compound	case	method	remark	result
clean (110) facet of W	reaction Ru(EtCp)2 → C14H17Ru* + H* (by C-H scission; Ru(EtCp)2 = bis(ethylcyclopentadienyl)ruthenium) at a full inhibitor layer of pyridine (bound by pyridine → C5H4N* + ½ H2; 4.7 per nm²), 1.48 nm² cell, gas at 10 Pa	transition-state theory on rev-vdW-DF2//r²SCAN+rVV10	not checked against measurements; the inhibitors move aside, over an unknown barrier; with estimated vibrations	Arrhenius activation energy of the reaction from the adsorbed state (250 °C) 1.90 eV; log10 of the rate constant of the reaction from the adsorbed state in s⁻¹ (250 °C) -5.7; log10 of the reverse rate constant in s⁻¹ (250 °C) 6.6; log10 of the reaction probability per collision (250 °C) -18.8
amorphous SiO2 with 4.1 OH per nm²	reaction O-H* + RuCpEt(CO)2 → O-RuEt(CO)2* + CpH (RuCpEt(CO)2 = dicarbonyl(cyclopentadienyl)(ethyl)ruthenium) at a full inhibitor layer of (dimethylamino)trimethylsilane (bound by SiMe3(NMe2) + H* → SiC3H9* + C2H7N; 2.8 per nm²), 1.45 nm² cell, gas at 10 Pa	transition-state theory on ωB97M-V//r²SCAN+rVV10	not checked against measurements; a higher saddle may lie on the way; an unconfirmed saddle; one patch of a glass that a learned potential made; the slab has a lower form; with estimated vibrations	Arrhenius activation energy of the reaction from the adsorbed state (250 °C) 3.05 eV; log10 of the rate constant of the reaction from the adsorbed state in s⁻¹ (250 °C) -17.5; log10 of the reverse rate constant in s⁻¹ (250 °C) 7.4; log10 of the reaction probability per collision (250 °C) -29.7
clean (0001) facet of Ru	reaction Ru(EtCp)(dmpd) → C14H19Ru* + H* (by C-H scission; Ru(EtCp)(dmpd) = (2,4-dimethylpentadienyl)(ethylcyclopentadienyl)ruthenium) at a full inhibitor layer of (dimethylamino)trimethylsilane (bound by SiMe3(NMe2) → SiC5H14N* + ½ H2; 1.9 per nm²), 1.57 nm² cell, gas at 10 Pa	transition-state theory on rev-vdW-DF2//r²SCAN+rVV10	not checked against measurements; the inhibitors move aside, over an unknown barrier; with estimated vibrations	Arrhenius activation energy of the reaction from the adsorbed state (250 °C) 1.03 eV; log10 of the rate constant of the reaction from the adsorbed state in s⁻¹ (250 °C) 4.1; log10 of the reverse rate constant in s⁻¹ (250 °C) 0.7; log10 of the reaction probability per collision (250 °C) -10.1
amorphous Al2O3 surface bearing 7.2 OH groups per nm²	reaction Ru(tmm)(CO)3 → Ru(tmm)(CO)2* + CO (Ru(tmm)(CO)3 = tricarbonyl(trimethylenemethane)ruthenium) at a full inhibitor layer of aniline (bound by aniline + OH* → C6H6N* + H2O; 4.5 per nm²), 1.11 nm² cell, gas at 10 Pa	transition-state theory on rev-vdW-DF2//r²SCAN+rVV10	not checked against measurements; a surface atom is drawn up, over an unknown barrier; from a constrained structure, not a true saddle; one patch of a glass that a learned potential made; the slab has a lower form; with estimated vibrations	Arrhenius activation energy of the reaction from the adsorbed state (250 °C) 6.58 eV; log10 of the rate constant of the reaction from the adsorbed state in s⁻¹ (250 °C) -50.0; log10 of the reaction probability per collision (250 °C) -64.6
amorphous Si3N4 with 4.3 NH2 and 4.3 NH per nm²	reaction N-H* + HfCl4 → N-HfCl3* + HCl at a full inhibitor layer of 2,2,6,6-tetramethyl-3,5-heptanedione (enol) (bound by Hthd + NH2* → C11H19O2* + NH3; 1.7 per nm²), 1.16 nm² cell, gas at 10 Pa	transition-state theory on r²SCAN+rVV10	not checked against measurements; a higher saddle may lie on the way; its edge-sharing tetrahedra may be unusually reactive; one patch of a glass that a learned potential made; the slab has a lower form; with estimated vibrations	Arrhenius activation energy of the reaction from the adsorbed state (250 °C) 2.54 eV; log10 of the prefactor of the reaction from the adsorbed state in s⁻¹ (250 °C) 10.8; log10 of the rate constant of the reaction from the adsorbed state in s⁻¹ (250 °C) -13.7; log10 of the reaction probability per collision (250 °C) -27.3